Sr₂HgIrO₆ (R3̄) / r²SCAN / first-neighbor distance r(Ir–O) 1.93 Å / first-neighbor distance r(Hg–O) 2.33 Å / first-neighbor distance r(Sr–O) 2.47 Å
NaBaFeH₆ (F4̄3m) / r²SCAN / principal EFG component Vzz at the Na site 0.093 ×10²¹ V/m² / asymmetry parameter η of the Na EFG tensor 0.00 / unsigned quadrupole coupling constant (QCC) of Na 0.233 MHz / position of the highest-frequency peak in the sodium NQR spectrum 0.116 MHz / principal EFG component Vzz at the Ba site 1.41 ×10²¹ V/m² / asymmetry parameter η of the Ba EFG tensor 0.00
MnCrGeF6 (Cc) / HSE / calculated band gap Eg 4.51 eV
La₃SbN (P4/mbm) / r²SCAN+rVV10 / shear modulus 38.2 GPa / elastic modulus 99.0 GPa / Poisson's ratio (μ) 0.29 / mass per unit volume 7.09 g/cc / bulk modulus B 80.4 GPa / universal anisotropy index A^U 0.05
Sr2MgS3 (Pnma) / r²SCAN / average electron effective mass 0.50 m0
CeCoPa₂O₈ (P2/m) / r²SCAN+U / net magnetization 0.00 μB/atom
SrIn₄Sn₄ (P4₂/nmc) / r²SCAN / R(450 nm) 73 % / R(550 nm) 77 % / R(633 nm) 77 % / R(650 nm) 76 %
Ni3Sb2S2 (C2/m) / r²SCAN / first-neighbor distance r(Ni–S) 2.18 Å / first-neighbor distance r(Ni–Sb) 2.57 Å
Mg8Pt2Ag (C2/m) / r²SCAN / ρλ product along the least favorable axis 18.9 ×10⁻¹⁶ Ω m²
SrSnO₃ (strontium stannate) (Cmcm) / r²SCAN / average electron effective mass 0.35 m0
CsCdIrBr₆ (P312) / r²SCAN+rVV10 shifted to the HSE06 gap / zero-frequency electronic refractive index 1.89 / electronic contribution to the dielectric constant 3.57 / refractive index at 589 nm 1.95 / optical birefringence (λ → ∞) 0.038 / Δn(589 nm) 0.050 / Abbe number Vd 20
YRh₂PdB (P4/mmm) / r²SCAN / principal EFG component Vzz at the Y site -1.22 ×10²¹ V/m² / asymmetry parameter η of the Y EFG tensor 0.00 / principal EFG component Vzz at the Rh site 4.39 ×10²¹ V/m² / asymmetry parameter η of the Rh EFG tensor 0.52 / principal EFG component Vzz at the Pd site -5.36 ×10²¹ V/m² / asymmetry parameter η of the Pd EFG tensor 0.00
MgGa₂TeSe₃ (P1) / r²SCAN+rVV10 / VB1–VB2 splitting 0.10 eV
WIr₂Pt₄ (C2/m) / r²SCAN / volume-specific absorption cross-section σ_abs/V of a small sphere in H₂O (400–700 nm) 8.1 μm²/μm³ / volume-specific absorption cross-section σ_abs/V of a small sphere in H₂O (700–1350 nm) 2.7 μm²/μm³
InNpBr₄ (C2/c) / r²SCAN+U / mean Bader charge on indium atoms 0.77 e / mean Bader charge on neptunium atoms 2.00 e / mean Bader charge on bromine atoms -0.69 e
Sn2Sb2Te5 (P-3m1) / r²SCAN+rVV10 / mean Bader charge on tin atoms 0.61 e / mean Bader charge on antimony atoms 0.53 e / mean Bader charge on tellurium atoms -0.46 e